{"formula": "In-Ga-O in the amorphous phase (In:Ga at. ratio 2:1)", "case": "Ga atom (bonded to 5 O at 1.87 to 2.13 Å), no defects, quench #6", "xc": "LAK on r2SCAN geometries", "remark": "such values missed their lab check; a learned potential made the glass; the sign means little, as η is near 1", "quadrupole coupling C_Q of ⁷¹Ga [MHz]": -18.4}
{"formula": "intermediate of the gas-phase ligand exchange Pt(CH3)3Cp + AlCl3 → Pt(CH3)3Cl + AlCpCl2", "case": "S = 0, new bonds formed and old bonds not yet broken", "xc": "ωB97X-D3(BJ)", "entropy at 298 K and 1 bar relative to the separated reactants [J/(mol K)]": -197.0, "Pt-Cl distance (additional bond between the two reactants) [Å]": 2.60, "Pt-Cl Mayer bond order (additional bond between the two reactants)": 0.26, "total Hirshfeld charge on the first reactant's atoms [e]": 0.17}
{"formula": "molybdenum hemicarbide (Mo2C)", "sg": "Pbcn", "case": "calcium diffusion via vacancies, on the Mo site, paired with a V_Mo, axes a < c < b", "xc": "DFT (r2SCAN)", "Bader charge of Ca (at the transition state) [e]": 1.23, "magnetic moment of Ca (at the transition state) [μB]": 0, "relaxation volume (at the transition state) [Å³]": 4.7, "shortest Ca-C distance (at the transition state) [Å]": 2.28, "shortest Ca-Mo distance (at the transition state) [Å]": 2.96}
{"formula": "pentatitanium trisilicide (Ti5Si3)", "sg": "P63/mcm", "case": "B trapped at a vacancy of Ti, the lowest of the inequivalent Ti sites, B next to 1 Si and 8 Ti, one Si atom moved from its own site to a site of Ti, including the vacancy's formation, B taken from α-rhombohedral B, removed Ti referred to the pure element", "xc": "r2SCAN+rVV10 on rescaled r2SCAN geometries", "remark": "not checked against measurements; a site further from the vacancy may bind it more", "solution energy (without zero-point energy) [eV]": 2.87}
{"formula": "(2×2)-O/Ru(0001) (0.25 ML, hcp hollow)", "case": "C atom (bonded to 2 H, N and C; C-N 1.49 Å, C-C 1.52 Å; one of 2 alike) of intact adsorbed SiH2(NEt2)2, adsorbed at an areal density of 0.57/nm²", "xc": "r2SCAN on r2SCAN+rVV10 geometries", "remark": "partly dissociated, with a bond stretched by over 18%; at best metastable, as a reacted form is lower; a bond of the surface opens", "Bader charge of C (ground state) [e]": 0.30, "Bader charge of C (with the core hole, counting its charge) [e]": -0.76, "adsorbate's gain of Bader electrons with the core hole (which overstates the charge transfer)": 0.52, "range of the initial-state C 1s shifts over the like atoms (highest less lowest) [eV]": 0.18}
{"formula": "bare Mo(110)", "case": "band of the B-Cl stretch of Cl bonded to B and two Mo (mixed with the Mo-B stretch of B bonded to two Cl and three Mo; B-Cl stretch of Cl bonded to B and Mo; one mode per cell) at the reacting site after the step BCl3 → BCl2* + Cl*, 1.1 nm² cell", "xc": "rev-vdW-DF2", "remark": "not checked against measurements; the product may have lower forms", "infrared intensity (per cell, field normal to the surface) [km/mol]": 0.7}
{"formula": "InAs", "sg": "F-43m", "case": "cleavage on the (100) plane, cut between atomic planes 1.53 Å apart, with In outermost on one side and As on the other", "xc": "PBEsol on rescaled r2SCAN geometries", "remark": "not checked against measurements; may be of another magnetic state; may depend on the slab's thickness", "rigid work of separation (both faces together, unrelaxed) [J/m²]": 2.92}
{"formula": "dimerized Si(100) (2×1) carrying 1.7 Cl atoms/nm² on former H sites of an adlayer of one H per dimer atom", "case": "recoil ejection of SiCl from the surface, one run with SiCl recoiling as a unit at an initial 10.16 eV along the outward normal, bound to the surface by 3 Si–Si bonds, its Si starting 1.95 Å below the uppermost atom, 1.18 nm² supercell at 0 K", "xc": "r2SCAN molecular dynamics", "force pulling the SiCl back (at 115.71 fs) [eV/Å]": 0.74, "force pulling the SiCl back (at 150.91 fs) [eV/Å]": 0.32}
{"formula": "amorphous In-Zn oxide (In:Zn = 5:1)", "case": "O atom (bonded to 3 In at 2.09 to 2.10 Å), defect-free, quenched sample 3", "xc": "r2SCAN with semicore states", "remark": "such values missed their lab check; a learned potential made the glass", "quadrupole coupling C_Q of ¹⁷O [MHz]": 5.07}
{"formula": "TiO2:La,P (rutile, 1 La_Ti + 1 P_Ti in 16 f.u.)", "case": "most stable configuration found, fully relaxed cell, P1 symmetry, parent rutile axes a ≤ b, monodomain response at 0 K and fixed strain", "xc": "r2SCAN+rVV10 with PBEsol's Born charges and ε∞", "remark": "this method missed its lab check; the rutile cell is partly reconstructed; the rutile cell can't hold a distortion that may lower it; the cell is polar, so this may be a frozen ferroelectric's response; undoped rutile TiO2 comes out much too soft", "lowest principal static permittivity": 37.8, "middle principal static permittivity": 94.1, "highest principal static permittivity": 107}
{"formula": "amorphous In-Ga-Zn-O (In:Ga:Zn = 3:2:1)", "case": "O atom (bonded to 3 In and 1 Ga; 2.66 Å from the defect) at an O vacancy with one H 2.3 Å away (charge -1; as H on metal; the missing O was bonded to 2 In and 2 Ga; the metals nearest to the vacant site are In at 1.8 Å, Ga at 2.2 Å, In at 2.4 Å, Ga at 2.4 Å and In at 2.8 Å)", "xc": "DFT (r2SCAN)", "remark": "such values missed their lab check; a learned potential made the glass; metals trap two of the electrons, and in HSE06 such forms are almost never as stable as charge +1", "quadrupole coupling C_Q of ¹⁷O [MHz]": -1.49, "field-gradient asymmetry η": 0.80}
{"formula": "α-aluminium oxide", "sg": "R-3c", "case": "Y_{Al}–v_{O} pair, total spin moment of 1 μB in the -1 charge state and 0 μB in the -2 charge state", "xc": "hybrid DFT (HSE06)", "remark": "the spin is unsure; such barriers missed their lab check, and real ones can be far lower", "classical capture barrier from the configuration-coordinate curves (electron capture at charge -1) [eV]": 0.16, "Marcus capture barrier (electron capture at charge -1) [eV]": 0.16}
{"formula": "In-Zn-O in the amorphous phase (In:Zn at. ratio 1:2)", "case": "In atom (bonded to 6 O at 2.09 to 2.30 Å), no defects, quench #4", "xc": "r2SCAN with semicore states", "remark": "such values missed their lab check, which had only other elements; a learned potential made the glass", "quadrupole coupling C_Q of ¹¹⁵In [MHz]": -164}
{"formula": "low-cristobalite SiO2(101) (single-silanol coverage: 4.9 nm⁻²)", "case": "band of the rock of CH3 bonded to C (the 4th highest in wavenumber of 5 such; one mode per cell) at the reacting site after the step O-SiMe3* + [AlMe2(OiPr)]2 → O-Al2Me3(OiPr)2* + SiMe4 (earlier: SiMe3(NMe2) binds at O-H and loses NMe2 as HNMe2), 1.6 nm² surface cell", "xc": "DFT (PBEsol)", "remark": "not checked against measurements; the product may have lower forms", "infrared intensity (per cell, field normal to the surface) [km/mol]": 0.5}
{"formula": "boron nitride (BN)", "sg": "F-43m", "case": "Si_{B} defect, charge 0, spin 1/2, about C3v symmetry, nucleus: N with 4 B at 1.57 Å, 4.67 Å from the atom with the most spin", "xc": "r2SCAN on HSE06 geometries", "remark": "this charge is never the stable one; the cell is far too small for this state; in a test radical the isotropic part was over 25% off the all-electron value", "isotropic ¹⁴N hyperfine coupling a [MHz]": 13.5, "axial ¹⁴N hyperfine coupling b (A∥ = a + 2b) [MHz]": 0.02}
{"formula": "C on Se's site beside C on Se's site across the layer in free-standing monolayer 2H-WSe2", "xc": "dielectric-dependent range-separated hybrid r2SCAN", "remark": "a charge is only barely stable; such values missed their lab check", "transition level above valence band (+1/0) [eV]": 0.10, "transition level below conduction band (+1/0) [eV]": 2.48, "transition level relative to the vacuum level (+1/0) [eV]": -5.67}
{"formula": "zinc-blende SiGe", "sg": "F-43m", "case": "Tc on Si's site, an ordered alloy, charge 0, spin 1/2, about D2d symmetry, nucleus: Si with 4 Ge at 2.40 Å, 7.85 Å from the atom with the most spin, mean of 8 alike", "xc": "hybrid DFT (HSE06)", "net spin on the atom (in its Voronoi cell) [electrons]": -0.001, "net p spin on the atom (in its PAW sphere) [electrons]": -0.001}
{"formula": "Ga-Zn-O in the amorphous phase (Ga:Zn at. ratio 1:2)", "case": "Ga atom (neighbours O at 1.82, 1.85 and 1.89 Å; H at 1.55 Å; nearest metal Zn at 2.97 Å; 1.55 Å from the defect) at an O vacancy holding two H (charge 0; as two H on metals; the missing O was bonded to 2 Ga and 1 Zn; nearest metals Zn at 1.7 Å, Ga at 2.3 Å, Ga at 2.3 Å, Zn at 3.4 Å and Ga at 3.4 Å)", "xc": "DFT (r2SCAN)", "remark": "not checked against measurements; a learned potential made the glass; with the core hole its sign may differ", "initial-state Ga 1s binding-energy shift (relative to its element's mean in the defect-free film) [eV]": 0.23, "initial-state Ga 1s binding-energy shift (relative to the same atom without the defect) [eV]": -0.25}
{"formula": "C2 adsorbed on the Ru/Si-terminated (110) facet of RuSi with CsCl-type structure at an Si precoverage of 12.3 per nm²", "case": "supercell area of 0.97 nm²", "xc": "rev-vdW-DF2", "remark": "this method missed its lab check on clean surfaces; the surface itself rearranges", "formation energy (against CH4(g) and H2(g)) [eV]": 3.85, "change in adsorption energy from the clean surface (positive if weaker) [eV]": -0.47}
{"formula": "reaction CoH(PF3)4(g) + Si2H6(g) → CoSi2(s) + 4 PF3(g) + 7/2 H2(g)", "xc": "ωB97M-V with measured sublimation enthalpies and rev-vdW-DF2's formation energy of the solid", "remark": "this method missed its lab check", "reaction enthalpy at 298 K [eV]": -1.10}
{"formula": "an O vacancy with added NH near the interface of Al2SiO5 on GaN(0001)", "case": "0.8 Å into the amorphous Al2SiO5 from interface 1, the Ga face, (0001), of GaN against Al2SiO5", "xc": "DFT (r2SCAN)", "remark": "one site in one model; shallow levels aren't counted", "stable charge with the Fermi level at the VBM of GaN [e]": 2, "stable charge with the Fermi level at the CBM of GaN [e]": 0.00}
{"formula": "ZrCl4 on an otherwise clean Au(111) surface", "case": "not dissociated, surface concentration 0.86E14 cm-2", "xc": "rev-vdW-DF2", "remark": "the real surface's reconstruction is left out", "shortest bond from adsorbate Zr to surface Au [Å]": 2.88}
{"formula": "bare C54-phase TiSi2(001)", "case": "surface Si atom (bonded to Si and 4 Ti, and to Hf of the adsorbate; level with the adsorbate-free surface's top heavy atom; one of 2 alike) beside reacted HfCp(NMe2)3 (split into C6H18HfN3 (on Si and Ti) and C5H5 (on Ti)), adsorbed at an areal density of 0.64/nm²", "xc": "r2SCAN ΔSCF on r2SCAN+rVV10 geometries", "remark": "its lab check passed, but had no case like this; the thin slab distorts; the surface is metastable, as it has a lower form; other products may be lower", "core-level Si 2p3/2 binding energy (from the Fermi level, calibrated to one measured line) [eV]": 98.72, "core-level Si 2p3/2 binding-energy shift (relative to the substrate's own line) [eV]": -0.26, "initial-state part of the Si 2p3/2 shift (relative to the substrate's own line) [eV]": -0.18, "final-state (screening) part of the Si 2p3/2 shift (relative to the substrate's own line) [eV]": -0.08}
{"formula": "Ni(iPr-amd)2 adsorbed on Ni/Si-terminated NiSi(111) precovered with 3.9 CH3 per nm²", "case": "1.54 nm² cell, iPr-amd: N,N'-diisopropylacetamidinate", "xc": "rev-vdW-DF2", "remark": "an adsorbed state may be short-lived", "longest C-C bond length within the adsorbate [Å]": 1.54, "longest Ni-N bond length within the adsorbate [Å]": 1.96, "longest C-N bond length within the adsorbate [Å]": 1.46}
{"formula": "gaseous Cu(nacnac)(NCMe)", "case": "name: (acetonitrile)(N,N'-dimethyl-2,4-pentanediiminato)copper", "xc": "binary-encounter-Bethe (BEB) theory on G0W0 levels//ωB97X-D3(BJ)", "remark": "not checked against measurements", "peak total electron-impact ionization cross section [Å²]": 34.2, "electron energy at the peak of the ionization cross section [eV]": 81}
{"formula": "WSi2", "sg": "I4/mmm", "case": "Rh on W's site", "xc": "PBEsol on r2SCAN geometries", "remark": "not checked against measurements; may not be converged with the cell's size", "solution energy (against bulk Rh and bulk W) [eV]": 0.83}
{"formula": "complexation equilibrium [Co(H2O)6]²⁺ + C5HF6O2⁻ ⇌ [Co(C5HF6O2)(H2O)4]⁺ + 2 H2O in water", "case": "ligand, in any protonation state: hexafluoroacetylacetonate", "xc": "PBE0-D3(BJ)/SMD//B3LYP-D4 with no outer waters", "remark": "the same calculation in ωB97M-V/SMD missed its lab check; the method's mean absolute error on like measurements is 10.0 log units", "log10 of the binding constant at 25 °C": 7.3}
{"formula": "the gas-phase protolysis GeCl4 + CH3CH(CH3)OH → GeCl3OCH(CH3)2 + HCl", "xc": "transition-state theory with Eckart tunneling on ωB97M-V//ωB97X-D3(BJ)", "remark": "this method missed its lab check on rates", "log10 of the reaction probability per collision (100 °C, high-pressure limit)": -14.0, "log10 of the reaction probability per collision (200 °C, high-pressure limit)": -12.3, "log10 of the reaction probability per collision (300 °C, high-pressure limit)": -11.2, "log10 of the reaction probability per collision (400 °C, high-pressure limit)": -10.4}
{"formula": "rutile TiO2", "sg": "P42/mnm", "case": "vanadium (V, which isn't a vacancy) on Ti's site, charge 0, spin 1/2, about C2v symmetry, nucleus: V with 6 O at 1.73 to 2.16 Å, part of the defect and with the most spin", "xc": "DD-PBE0 on HSE06 geometries", "remark": "not checked against measurements; its structure isn't quite that of the measured centre", "quadrupole coupling eQVzz/h of ⁵¹V [MHz]": -7.36}
{"formula": "(0001) face of beta-Si3N4 carrying 6.0 NH2 sites and 6.0 NH sites per nm²", "case": "band of the N-H stretch of hydrogen-bonded NH bonded to two Si (one mode per cell) at the reacting site after the step N-H* + HfI4 → N-HfI3* + HI, 1.5 nm² surface cell", "xc": "DFT (PBEsol)", "remark": "such values missed their lab check in r2SCAN+rVV10; the product may have lower forms", "harmonic wavenumber [cm-1]": 2779}
{"formula": "low-k organosilicate glass (SiCOH) with a 1:3 CH3:Si ratio (Si30C10O55H30 supercell)", "case": "reaction Si-O + HBr → Si-Br + H-O of one molecule with one Si-O bond, attack on Si bonded to 3 O and 1 C, cleaving one 1.65 Å bond to O that bridges 2 Si at 122°, site chosen for low TS energy", "xc": "r2SCAN+rVV10", "remark": "this method missed its lab check on reaction energies; the glass is a bond-switching model", "reaction energy (from the free gas and the empty glass, negative if favourable) [eV]": 0.23}
{"formula": "Ti-doped rutile GeO2 (P42/mnm) with 6.25% of the Ge sites substituted (2.2×10²¹ cm⁻³)", "case": "without spin-orbit coupling, periodic arrangement of neutral dopant atoms, undoped bulk r2SCAN cell dimensions", "xc": "HSE06 on r2SCAN geometries", "remark": "not checked against measurements", "shift on doping of the lowest level into which the conduction band edge splits [eV]": 0.261, "spectral weight of the lowest level into which the conduction band edge splits [%]": 65, "shift on doping of the second-lowest level into which the conduction band edge splits [eV]": 0.334, "spectral weight of the second-lowest level into which the conduction band edge splits [%]": 26}